Simulation summary

ωB97X-D3(BJ) predicts that the transition state of the gas-phase ligand exchange Ti(CH3)Cl3 + Zn(C2H5)2 → Ti(C2H5)Cl3 + Zn(C2H5)(CH3) (singlet path) has a length of the developing zinc–carbon bond of 2.05 Å and a Mayer bond order (MBO) of the Zn–C bond being formed of 0.66.